First-principles data

r2SCAN+rVV10 run on Ta_2/m-HfO2(-111) with 2.3 terminal OH/nm² and 2.3 bridging OH/nm², lowest form found, including any reaction with the surface (remark: this method missed its lab check; it reacts with the surface, and a lower structure may well be missing) finished: energy per atom relative to the bulk metal = 2.85 eV, binding energy per atom against free atoms (positive if bound) = 5.46 eV
r2SCAN+rVV10 run on 3-atom Co cluster on the bare InP(110) surface, lowest form found, including any reaction with the surface (remark: this method missed its lab check; may include a change of the surface itself; an atom lies within the surface; it reacts with the surface, and a lower structure may well be missing; the reference is hcp Co, though this method puts fcc lower) finished: energy per atom relative to the bulk metal = 0.90 eV
r2SCAN+rVV10 run on W_4 on clean monoclinic ZrO2(-111), lowest form found, unreacted with the surface (remark: this method missed its lab check) finished: energy per atom relative to the bulk metal = 3.22 eV, binding energy per atom against free atoms (positive if bound) = 5.14 eV
PBEsol run on a 2-atom Mg cluster on α-cristobalite SiO2(101) with 2.4 OSiMe3 and 2.4 OH per nm², lowest form found, unreacted with the surface (remark: the same calculation in r2SCAN+rVV10 missed its lab check; an atom lies within the surface) finished: energy per atom relative to the bulk metal = 1.55 eV, binding energy per atom against free atoms (positive if bound) = 0.17 eV
rev-vdW-DF2 run on Re6/MoS2 monolayer, freestanding, with 1 in 16 top S atoms vacant, lowest form found, unreacted with the surface (remark: the same calculation in r2SCAN+rVV10 missed its lab check) finished: energy per atom relative to the bulk metal = 2.45 eV, binding energy per atom against free atoms (positive if bound) = 5.63 eV
r2SCAN+rVV10 run on Ti_4/CH3–Si(111) (one CH3 on each top-layer Si atom), lowest form found, unreacted with the surface (remark: this method missed its lab check; a much lower form may have been missed; rests on an intact structure that is metastable against reacting with the surface; the flat form may be barely stable, or a saddle) finished: energy per atom relative to the bulk metal = 2.85 eV, binding energy per atom against free atoms (positive if bound) = 2.03 eV
r2SCAN+rVV10 run on a 6-atom Al cluster on β-Si3N4(10-10) with 4.5 NH2 and 4.5 NH per nm², lowest form found, unreacted with the surface (remark: this method missed its lab check) finished: energy per atom relative to the bulk metal = 1.19 eV, binding energy per atom against free atoms (positive if bound) = 2.55 eV, energy to split into adsorbed clusters of 4 and 2 atoms = 1.90 eV, energy to split into adsorbed clusters of 3 and 3 atoms = 1.72 eV
r2SCAN+rVV10 run on 5-atom Mo cluster on the bare IrO2(110) surface, lowest form found, unreacted with the surface (remark: this method missed its lab check; rests on an intact structure that is metastable against reacting with the surface; the thin slab distorts) finished: energy per atom relative to the bulk metal = 0.67 eV, binding energy per atom against free atoms (positive if bound) = 5.32 eV, energy to split into adsorbed clusters of 3 and 2 atoms = -0.54 eV